Simulation summary

Compound, System, Functional, Remark, Result
single interstitial Ag atom in a-W2N, "relaxed from the largest voids, mean over sites", r2SCAN, "this method missed its lab check; a learned potential made the glass; other atoms move most in some hops; the glass settled further at some sites; an estimate, as the glass settled further at some sites; single hops understate the barrier to diffusion", "E_sol(TS) of the lowest-barrier hop, ref. bulk Ag 3.32 eV"
single interstitial Hf atom in a-Zr41Si11N48, "relaxed from the largest voids, mean over sites", RPBE on r2SCAN geometries, "the same calculation in r2SCAN missed its lab check; a learned potential made the glass; an estimate, as the glass settled further at some sites; single hops understate the barrier to diffusion", "E_sol(TS) of the lowest-barrier hop, ref. bulk Hf 0.93 eV"
an extra K atom in amorphous W2C, "relaxed from the largest voids, mean over sites", PBEsol on r2SCAN geometries, "the same calculation in r2SCAN missed its lab check; a learned potential made the glass; an estimate, as the glass settled further at some sites; other atoms move most in some hops; single hops understate the barrier to diffusion", "E_sol(TS) of the lowest-barrier hop, ref. bulk K 8.55 eV"
single interstitial V atom in a-Ta50Si20N30, "relaxed from the largest voids, mean over sites", RPBE on r2SCAN geometries, "the same calculation in r2SCAN missed its lab check; a learned potential made the glass; an estimate, as the glass settled further at some sites; single hops understate the barrier to diffusion", "E_sol(TS) of the lowest-barrier hop, ref. bulk V 1.04 eV"
an extra Y atom in amorphous W2N, "relaxed from the largest voids, mean over sites", RPBE on r2SCAN geometries, "the same calculation in r2SCAN missed its lab check; a learned potential made the glass; a lower path may be missing; an estimate, as the glass settled further at some sites; single hops understate the barrier to diffusion", "E_sol(TS) of the lowest-barrier hop, ref. bulk Y 1.02 eV"
single interstitial Nb atom in a-Ru50Zr50, "relaxed from the largest voids, mean over sites", r2SCAN, not checked against measurements; a learned potential made the glass; some hops end in hardly any well, "E_sol(TS) of the lowest-barrier hop, ref. bulk Nb 1.89 eV"
single interstitial La atom in a-Ta36Si14N50, "relaxed from the largest voids, mean over sites", PBEsol on r2SCAN geometries, "the same calculation in r2SCAN missed its lab check; a learned potential made the glass; other atoms move most in some hops; the glass settled further at some sites; an estimate, as the glass settled further at some sites; single hops understate the barrier to diffusion", "E_sol(TS) of the lowest-barrier hop, ref. bulk La 1.22 eV"